Formula, Symmetry, Theory, Result
LaMg4Ag2, Cmmm, r²SCAN, mean Bader basin volume (La) 25.7 Å³; mean Bader basin volume (Mg) 14.9 Å³; mean Bader basin volume (Ag) 40.0 Å³
Mn3Rh4Cu, Pmmm, r²SCAN, "electrons per atom (filled shells, Mn 3d) 5.5; band centre from the Fermi level (filled shells, Mn 3d) -2.65 eV; electrons per atom (filled shells, Rh 4d) 8.4; band centre from the Fermi level (filled shells, Rh 4d) -2.51 eV; electrons per atom (filled shells, Cu 3d) 9.7; band centre from the Fermi level (filled shells, Cu 3d) -2.53 eV"
Sn4O(PO4)2, P21/c, r²SCAN, energy above hull 15 meV/atom; cohesive energy 4.93 eV/atom; density 4.73 g/cm³; formation energy with spin-orbit coupling -1.893 eV/atom
C17H14O3S2, P-1, r2SCAN+rVV10, volume 9.8 Å³/atom
Ti4RhPd3, P4/mmm, r²SCAN, interband ε2 (0.5 eV) 106; interband ε2 (0.75 eV) 50; interband ε2 (1 eV) 36; interband ε2 (1.25 eV) 31; interband ε2 (1.5 eV) 24; interband ε2 (2 eV) 16
PtAsS, Pca2_1, r²SCAN, energy of formation -0.44 eV/atom
Mo2C, P-31m, r²SCAN, unscreened plasma energy of free electrons 4.69 eV; sunlight absorbed by an opaque piece 38 %; daylight through a 10 nm film 18 %; width of hyperbolic range 0.00 eV; mean interband ε2 from 800 to 2500 nm 48
SrHgCd, P-6m2, r²SCAN, mean interband ε2 from 800 to 2500 nm 28